{"formula": "HfSiO4", "sg": "#141", "case": "(N_{O}–N_{O}) defect complex, lowest-energy configuration for each charge state", "xc": "DFT-HSE06", "remark": "not checked against measurements", "ΔE^f (q = 0, hydrostatic, ΔV/V0 = -1.5%) [meV]": 32, "ΔE^f (q = 0, hydrostatic, ΔV/V0 = +1.5%) [meV]": -42, "strain-induced shift in formation energy under -2% in-plane biaxial strain on (001), charge state q = 0 [meV]": -89, "strain-induced shift in formation energy under +2% in-plane biaxial strain on (001), charge state q = 0 [meV]": 36, "change in defect formation energy at -1% strain under uniaxial stress along [100] for charge state 0, most favorable orientation [meV]": -46, "change in defect formation energy at +1% strain under uniaxial stress along [100] for charge state 0, most favorable orientation [meV]": -12}
{"formula": "clean monoclinic HfO2(001) surface", "case": "C atom (bonded to H and 2 O, and to O of the surface) of intact adsorbed HCOOH, surface coverage 0.95 nm⁻²", "xc": "r2SCAN ΔSCF on r2SCAN+rVV10 geometries", "remark": "not checked against measurements; the surface is metastable, as it has a lower form; at best metastable, as a reacted form is lower; a bond of the surface opens", "C 1s core-level shift relative to C bonded to H and 2 O in gas-phase HCOOH [eV]": -0.52, "initial-state C 1s core-level shift vs. C bonded to H and 2 O in gas-phase HCOOH [eV]": 1.66, "final-state component of the C 1s core-level shift (CLS) vs. C bonded to H and 2 O in gas-phase HCOOH [eV]": -2.18}
{"formula": "Mo substituting for Co at the coincidence interface of Si-terminated CoSi2(111) with Ta-terminated WC-type TaN(0001)", "case": "one solute atom per 0.86 nm², matched at 7:12 surface cells, rotated by 10.9°, TaN strained by -2.2% and -2.2%", "xc": "DFT-PBEsol", "remark": "not checked against measurements; an idealized interface, with no sites tried inside the TaN", "segregation energy from its most stable form, off the lattice sites beside an empty Co site, in bulk CoSi2 (negative if bound) (most stable site) [eV]": -1.45}
{"formula": "amorphous SiO2 with a surface OH density of 4.1 nm⁻²", "case": "band of the antisymmetric Si-O stretch of OH bonded to Si (mixed with the bend of OH bonded to Si; one mode per cell) at the reacting site before the step O-H* + HfCl4 → O-HfCl3* + HCl, cell area 1.5 nm²", "xc": "rev-vdW-DF2", "remark": "one small patch, and a learned potential made the glass", "average length of the stretching bonds [Å]": 1.624}
{"formula": "vitreous GeSe2", "case": "one H2O molecule, deepest energy well in a single cell, centered 2.76 Å from the closest atom of the undisturbed matrix, with a closest contact of 2.35 Å between H and Se", "xc": "PBE0-D3(BJ) on r2SCAN+rVV10 geometries", "remark": "not checked against measurements; a learned potential made the glass", "gas insertion energy E_ins (w.r.t. the free gas, negative for binding) [eV]": -0.63}
{"formula": "4H-SiC", "case": "(O_{i}–H_{i}) defect complex, spin-polarized, total moment 1 μB at charge state 0 and 0 μB at charge state -1, not the lowest-energy structure but a metastable one at charge state -1", "xc": "DFT-HSE06", "remark": "one charge is never the lowest (negative U); one charge would lose its carrier to a band; from an extrapolated curve; such barriers missed their lab check, and real ones can be far lower", "ΔEb for e⁻ capture (Marcus), initial charge state 0 [eV]": 0.14}
{"formula": "the reactant complex of the gas-phase ligand exchange PtHCl(CO)2 + BH3 → PtH2(CO)2 + BH2Cl", "case": "singlet", "xc": "ωB97X-D3(BJ)", "d(Pt–Cl) for the bond broken by the reaction [Å]": 2.38, "Mayer bond order of the Pt–Cl bond broken in the reaction": 0.51, "d(B–H) for the bond broken by the reaction [Å]": 1.21, "Mayer bond order of the B–H bond broken in the reaction": 0.96, "Pt-H bond distance (bond that forms during the reaction) [Å]": 3.48, "Mayer bond order of the Pt–H bond formed in the reaction": 0.00}
{"formula": "the aqueous cleavage of the Si-N bond of Si(NHSiH3)(NH2)2-NHSiH3 (a cluster model of silicon nitride) by HF with HCl", "case": "3 further explicit waters, etchant at 1 mol/L, its parts already together, associative path", "xc": "ωB97M-V/SMD//B3LYP-D4", "remark": "this method missed its lab check; probably overstates the barrier, as another protonated group would leave first; ωB97M-V's Si-N barriers are far below those from measured etch rates", "ΔG‡ component at 25 °C from the electronic energy in vacuum [kJ/mol]": 59.4, "continuum solvation contribution to ΔG‡ at 25 °C [kJ/mol]": -4.7, "zero-point vibrational energy (ZPVE) contribution to the Gibbs energy of activation at 25 °C [kJ/mol]": -9.3, "thermal enthalpy contribution to ΔG‡ at 25 °C [kJ/mol]": -8.6, "−TΔ‡S (25 °C) [kJ/mol]": 19.6}
{"formula": "monoclinic ZrO2", "case": "(Sc_{Zr}–N_{O}) defect complex, charge -1, spin 1/2, on the O site with 4 Zr at a mean 2.21 Å, about C1 symmetry, nucleus: Zr with 6 O at 2.09 to 2.25 Å and 1 N at 2.21 Å, 2.21 Å from the atom with the most spin", "xc": "DD-PBE0 on HSE06 geometries", "remark": "this charge is never the stable one", "integrated spin magnetization in the atom's Voronoi volume [electrons]": -0.008}
{"formula": "zinc-blende Si0.5Ge0.5", "sg": "#216", "case": "Se_{Si}, an ordered alloy, charge +1, spin 1/2, about Td symmetry, nucleus: Ge with 3 Si at 2.38 to 2.39 Å and 1 Se at 2.60 Å, with the most spin, mean of 4 alike", "xc": "r2SCAN on HSE06 geometries", "integrated spin magnetization in the atom's Voronoi volume [electrons]": 0.127}
{"formula": "Ge(100) (2×1) surface with two H per dimer, one on each dimer atom", "case": "reaction Ge-H* + ZrCp(NMe2)3 → Ge-Zr(C5H5)(NMe2)2* + HNMe2 (ligand exchange on a hydrogen-ended surface), 1.28 nm² surface cell", "xc": "transition-state theory on rev-vdW-DF2//r2SCAN+rVV10", "remark": "not checked against measurements; a lower path may exist", "log10 of the rate constant in s⁻¹ from the adsorbed state at 100 °C": 10.7, "log10 of the rate constant in s⁻¹ from the adsorbed state at 200 °C": 11.1, "log10 of the rate constant in s⁻¹ from the adsorbed state at 300 °C": 11.4, "log10 of the rate constant in s⁻¹ from the adsorbed state at 400 °C": 11.6}
{"formula": "pseudomorphic Si0.5Ge0.5 on Si(001)", "case": "Si vacancy (charge 0; 3.5 Å into the Si0.5Ge0.5 from the interface; nearest its centre are Ge at 2.0 Å, Si at 2.0 Å and Si at 2.0 Å) in a stack", "xc": "PBEsol on HSE06 geometries", "remark": "atoms' shifts narrowly missed their lab check; one small model of the interface", "defect-induced initial-state ΔEB(Si 2p) for one atom at a distance of 3.6 Å from the defect center [eV]": 0.26, "defect-induced ΔEB(Ge 2p) (initial state, averaged over 4 atoms 3.9 Å from the defect center) [eV]": -0.07, "defect-induced ΔEB(Si 2p) (initial state, averaged over 3 atoms 3.9 Å from the defect center) [eV]": -0.09, "defect-induced initial-state ΔEB(Si 2p) for one atom at a distance of 4.0 Å from the defect center [eV]": -0.09, "defect-induced initial-state ΔEB(Ge 2p) for one atom at a distance of 4.4 Å from the defect center [eV]": -0.02}
{"formula": "cubic BN", "case": "(V_{N}–C_{B}) defect complex, charge +1, spin 1/2, about C3v symmetry, nucleus: B with 3 N at 1.52 to 1.54 Å, 2.75 Å from the atom with the most spin, mean of 3 alike", "xc": "DFT-HSE06", "remark": "in a test radical the isotropic part was over 25% off the all-electron value", "a_iso(¹¹B) [MHz]": 31.6, "b(¹¹B) (A∥ = a + 2b) [MHz]": 5.01}
{"formula": "reaction Mo((CH3)3CN)2(N(CH3)2)2* → Mo((CH3)3CN)2(CH3NCH2)(N(CH3)2)* + H* on Mo(321) precovered with 3.0 N(CH3)2 per nm²", "case": "surface cell area 1.67 nm²", "xc": "harmonic transition-state theory on rev-vdW-DF2", "remark": "this method missed its lab check on clean surfaces' barriers; any barrier to entering the layer is left out; may be too fast, as any rise to the separated fragments isn't counted; further bonds break past the saddle", "log10 of the unblocked reaction probability per gas-surface encounter at 300 °C (no blocking by the layer)": -15.2}
{"formula": "amorphous In-Ga-Zn oxide (In:Ga:Zn = 2:3:1)", "case": "O atom (neighbours Ga at 1.87 Å (which has 4 O), Ga at 1.93 Å (4 O), Ga at 1.94 Å (5 O); 2.69 Å from the defect) at an O vacancy (charge +2; the missing O was bonded to 1 In, 2 Ga and 1 Zn; nearest metals Zn at 2.2 Å, Ga at 2.3 Å, Ga at 2.3 Å, In at 2.5 Å and Ga at 3.3 Å), 1 eV broadening, energy scale calibrated to ZnO's measured peak", "xc": "r2SCAN with a full core hole", "remark": "not checked against measurements; a learned potential made the glass; includes a lasting rearrangement of the glass", "O K-edge σ_abs at peak 1 of 2 [Mb]": 1.28, "oxygen K-edge photoabsorption cross section at peak 2 of 2 [Mb]": 1.02}
{"formula": "reaction of Sn(CH3O)Cl3 with CH3OH to form Sn(CH3O)2Cl2 and HCl in the gas phase", "xc": "transition-state theory with Eckart tunneling on ωB97M-V//ωB97X-D3(BJ)", "remark": "this method missed its lab check on rates", "decadic logarithm of the fraction of reactive collisions in the infinite-pressure limit at 100 °C": -11.5, "decadic logarithm of the fraction of reactive collisions in the infinite-pressure limit at 200 °C": -10.3, "decadic logarithm of the fraction of reactive collisions in the infinite-pressure limit at 300 °C": -9.5, "decadic logarithm of the fraction of reactive collisions in the infinite-pressure limit at 400 °C": -8.9}
{"formula": "(111) face of bare rhodium", "case": "ordered monolayer of the alkyne C20H38 (R-C≡CH → RCC* + ½ H2, R = octadecyl), 1-molecule cell, 5.36 molecules/nm²", "xc": "rev-vdW-DF2", "count of tail torsion angles in the gauche state [per cell]": 0, "average number of bonds to the surface [per molecule]": 5, "average length of the bonds between the molecule's carbon and surface rhodium [Å]": 2.06}
{"formula": "a bilayer of MoSSe (Se-Mo-S from the bottom) on MoSSe (S-Mo-Se from the bottom) midway between AbA BcB and AbA CaC stacking", "case": "at -2% biaxial strain, sites lettered from the bottom, anions in capitals", "xc": "HSE06-D3(BJ) on r2SCAN+rVV10 geometries", "remark": "not checked against measurements; sensitive to the layer spacing, which this method didn't relax", "E − E(AbA BcB) [meV per unit cell]": 24.20}
{"formula": "hydrogenated a-SiC containing 42 atom % H (Si40C44H60 supercell)", "case": "reaction Si-C + HBr → Si-Br + H-C of one molecule with one Si-C bond, at a representative 1.88 Å Si–C bond, with the attacked Si coordinated by 4 C, and the leaving C by 2 H and 2 Si at 107°, 108° and 111° to that bond", "xc": "r2SCAN+rVV10", "remark": "the glass is a bond-switching model; a higher saddle may lie on the way", "ΔZPE‡ relative to the separated gas molecule and glass host [eV]": 0.13}
{"formula": "surface SiH3N(CH3)2 splitting into N(CH3)2 and SiH3, all adsorbed, on Co/Si-terminated CoSi(100) precovered with 8.5 Cl per nm²", "case": "surface cell area 1.17 nm²", "xc": "harmonic transition-state theory on optB88-vdW//rev-vdW-DF2", "remark": "the same calculation in rev-vdW-DF2 missed its lab check on clean surfaces' barriers; the surface itself rearranges; the layer rearranges into a higher form than its reference, and a lower one may exist; a lower path, on which other bonds change too, may exist; only an estimate, as no saddle converged; may be too fast, as any rise to the separated fragments isn't counted", "lg(k_fwd/s⁻¹) at 200 °C": -33.2, "lg(k_fwd/s⁻¹) at 300 °C": -25.8, "lg(k_fwd/s⁻¹) at 400 °C": -20.6, "log10 of the unblocked reaction probability per gas-surface encounter at 300 °C (no blocking by the layer)": -37.6}
{"formula": "W2C", "sg": "#162", "case": "Rh dissolved, chemical potentials bounded by the elemental phases or spontaneous vacancy formation, competing compounds not considered", "xc": "RPBE on r2SCAN geometries", "remark": "the same calculation in r2SCAN missed its lab check", "equilibrium activation energy for diffusion by the W vacancy mechanism, relative to its most stable site (W-rich limit) [eV]": 4.00, "equilibrium activation energy for diffusion by the W vacancy mechanism, relative to its most stable site (C-rich limit) [eV]": 3.95}
{"formula": "amorphous oxide of Ga and Zn in the atomic ratio 5:1", "case": "O atom (bonded to 3 Ga; 3.24 Å from the defect) at interstitial H (charge -1; as a hydroxyl; nearest metals Ga at 2.3 Å, Ga at 2.5 Å, Ga at 2.6 Å, Zn at 2.7 Å and Ga at 2.9 Å)", "xc": "HSE06 on r2SCAN geometries", "remark": "such values missed their lab check; a learned potential made the glass; metals trap two of the electrons", "¹⁷O quadrupolar coupling constant C_Q [MHz]": 4.62}
{"formula": "CCHCCH(O)CH2CH2CC adsorbed on Ir(100)", "xc": "rev-vdW-DF2", "q_Bader(ads) [e]": -1.29, "adsorption-induced work function shift Δφ for a surface area of 1.19 nm² per adsorbate [eV]": -1.10, "wavenumber of the stiffest harmonic adsorbate mode [cm^-1]": 3016}
{"formula": "gas-phase oxidative addition Rh(hfac)(CO) + HI → RhH(hfac)I(CO)", "case": "hfac: hexafluoroacetylacetonate", "xc": "ωB97M-V//ωB97X-D3(BJ)", "remark": "this method missed its lab check on transition metals' reaction enthalpies", "ΔH_rxn at 298 K [kJ/mol]": -144.2, "free enthalpy of reaction ΔrG at 100 °C and 1 bar [kJ/mol]": -88.2, "free enthalpy of reaction ΔrG at 200 °C and 1 bar [kJ/mol]": -72.6, "free enthalpy of reaction ΔrG at 300 °C and 1 bar [kJ/mol]": -57.1, "free enthalpy of reaction ΔrG at 400 °C and 1 bar [kJ/mol]": -41.6}